Simulation summary

Task: estimate the DD-RSH-CAM result for W_Mg in ZnMgSe2 in P-4m2 (atomically ordered alloy).
Answer: lowest stable charge state -1 e

Task: estimate the harmonic transition-state theory on optB88-vdW//rev-vdW-DF2 result for the reaction Al(acac)I2* → AlI2* + acac* on Al/Cu-terminated η2-CuAl(001) (axes b < c < a) (acac: acetylacetonate) (remark: the same calculation in rev-vdW-DF2 missed its lab check on barriers).
Answer: base-10 logarithm of the forward reaction rate constant in s⁻¹ at 200 °C 6.1, base-10 logarithm of the forward reaction rate constant in s⁻¹ at 300 °C 7.8, base-10 logarithm of the forward reaction rate constant in s⁻¹ at 400 °C 8.9, log10 of the backward rate constant in site⁻¹ s⁻¹ at 300 °C and unit coverages 10.2 and log10 γ at 300 °C, γ = reaction probability per gas-surface collision 0.0

Task: estimate the r2SCAN+rVV10 with HSE06 band edges result for Si on Se's site in Ge4Se3S in P-1 (an ordered alloy, on the 2i site with 3 Ge neighbours at a mean 2.57 Å, in the growth that favours it most, with chemical potentials relative to the elements of -1.06 eV for Si and -0.48 eV for Se) (remark: not checked against measurements).
Answer: formation energy at the VBM for charge state +4 2.67 eV, formation energy at the VBM for charge state +3 2.77 eV, formation energy at the VBM for charge state +2 2.77 eV, formation energy at the VBM for charge state +1 3.38 eV, formation energy at the VBM for charge state 0 3.21 eV and formation energy at the VBM for charge state -1 3.74 eV

Q: What does PBE0-D3(BJ)/SMD//B3LYP-D4 give for Si-N cleavage at SiF2-NH in the silicon nitride ring model SiF2NH(SiH2NH) by HF + H3O⁺ (aq) (with 3 extra water molecules treated explicitly, 1 mol L⁻¹ preassembled etchant, via an associative pathway) (remark: this method missed its lab check; in ωB97M-V/SMD it lies below a neighboring minimum, so is no barrier from that side; a structure keeps a stray imaginary mode)?
A: The Gibbs free energy change ΔG on going from the separated reactants to the second TS (Si–N scission) at 25 °C is -75.4 kJ/mol.

Q: What does DFT (r2SCAN) give for K_Li in ferroelectric NbLiO3 in R3c?
A: The Bader charge of the K atom in charge state +4 is 0.83 e and the Bader charge of the K atom in charge state 0 is 0.79 e.

Task: estimate the rev-vdW-DF2 result for SiH2I adsorbed on Si-terminated Mo3Si(110) precovered with 5.9 I per nm² (1.35 nm² surface supercell).
Answer: d_min(Si_ads-Si_surf) 2.31 Å, shortest Si–Mo bond length between adsorbate and surface 2.77 Å, shortest H–Mo bond length between adsorbate and surface 1.89 Å, largest Si-H bond length inside the adsorbate 1.61 Å and intramolecular Si–I bond length of the adsorbed species 2.48 Å

Q: What does CCSD(T)//ωB97X-D3(BJ) give for dissociative electron ionisation of an isolated Co(CO)2(NO)(PH3) molecule into Co(CO)2(PH3)⁺, neutral NO and 2 outgoing electrons (remark: not checked against measurements; a large triples correction)?
A: The thermochemical threshold at 0 K is 8.94 eV.

Q: What does r2SCAN+rVV10 give for the reaction AlCH3(g) + H* → AlH(CH3)* (insertion in a surface bond) at a surface Ga atom on H-covered GaN(0001) (H on three top atoms in four, 1.05 nm² cell)?
A: The TS distance between the Al and Ga atoms that become bonded is 2.67 Å, the TS distance between the Al and H atoms that become bonded is 1.59 Å, the TS bond length of the Ga–H bond that is cleaved is 2.19 Å and the lower bound on the size of the imaginary frequency along the reaction coordinate at the TS is 624 cm⁻¹.

Q: What does r2SCAN+rVV10 give for a supported Co_6 cluster on bare hex-La2O3(0001) (non-reacted adsorption configuration) (remark: this method missed its lab check)?
A: The total energy difference, heaped or upright configuration minus flat-lying configuration is -0.43 eV.

Q: What does r2SCAN with semicore states give for an O atom (bonded to 3 Ga at 1.82 to 2.06 Å) in amorphous GaZnO_x (Ga/Zn = 5/1) (defect-free quenched configuration #3) (remark: such values missed their lab check; a learned potential made the glass)?
A: The NQCC C_Q for ¹⁷O is 5.58 MHz.

Q: What does PBEsol ΔSCF on HSE06+D3(BJ) geometries give for an O atom (bonded to 1 O at 1.46 Å and 2 Hf at 2.25 to 2.26 Å; 0.0 Å from the defect's centre; 1.5 Å into the amorphous HfO2 from the interface) at an O dangling bond (backed by three Hf) (charge +1; 1.5 Å into the amorphous HfO2 from the interface) in a stack of amorphous HfO2 on monolayer MoS2 (remark: atoms' shifts narrowly missed their lab check; one small model of the interface; the defect has rebonded away from its first site)?
A: The O 1s core-level shift relative to the same atom in the defect-free structure is 1.19 eV, the O 1s ΔBE, initial-state part (with defect minus without, same atom) is 2.07 eV and the final-state (screening) contribution to the O 1s binding energy shift relative to the same atom in the defect-free structure is -0.88 eV.

Task: estimate the B3LYP-D4/C-PCM result for the transition state in the aqueous cleavage of the Si-H bond of Si(OH)-H on an edge of a ten-atom cage cut from silicon and capped with H, as on a (100) face (a cluster model of silicon) by acid hydrolysis with H3O⁺ (3 further explicit waters, etchant at 1 mol/L, direct path with no adduct; at this point: Si-O forms, Si-H breaks and H transfer).
Answer: Si–H(leaving group) distance 1.651 Å, magnitude of the imaginary wavenumber 643 cm⁻¹, forming Si–O bond distance 1.933 Å and angle between the forming bond and the leaving-group bond 179 °

Q: What does r2SCAN+rVV10 give for one Au adatom on the Al(111) surface biaxially compressed by 1.5%?
A: The shortest distance to an Al atom at the transition state of the lowest-barrier hop is 2.44 Å, the height above the topmost atom of the clean surface at the saddle point of the lowest-barrier hop is 1.76 Å and the abs(μ_spin) on the adatom (Hirshfeld, easiest-hop saddle) is 0.00 μ_B.

Q: What does r2SCAN ΔSCF on HSE06 geometries give for an O atom (bonded to 2 Si at 1.61 to 1.62 Å with an angle of 155°; 4.2 Å from the defect's centre; 0.3 Å into the amorphous SiO2 from the interface) at a Si vacancy with added 4 H (charge 0; 3.4 Å into the Si from the interface) in a stack of model 3 of the SiO2/Si(001) interface (remark: atoms' shifts narrowly missed their lab check; one small model of the interface)?
A: The O 1s core-level shift relative to the same atom in the defect-free structure is 0.03 eV.

Task: estimate the r2SCAN+rVV10 result for a SnSe2-supported SnSSe layer (S-Sn-Se bottom to top) in AbC CbA registry (stacking notation starts at the bottom, capitals mark anions, common in-plane lattice imposed on the layers) (remark: not checked against measurements).
Answer: E − E(AbC AcB) 83.00 meV per unit cell, interlayer separation measured between the facing planes of atoms 3.841 Å and electrostatic potential of the top vacuum region relative to the bottom one 319.5 mV

Task: estimate the r2SCAN+rVV10 on rescaled r2SCAN geometries result for I_i in TaN in P-62m (another low site, I takes a site of N and pushes that atom out, I next to 5 Ta and 5 N, host Ta/N displaced off the lattice sites, 0.41 Å from the nearest ideal N site) (remark: not checked against measurements; the small cell strains the interstitial, raising its energy).
Answer: relative energy (above r2SCAN's most stable site, which has I next to 5 Ta and 5 N, host Ta/N displaced off the lattice sites; without zero-point energy) 0.03 eV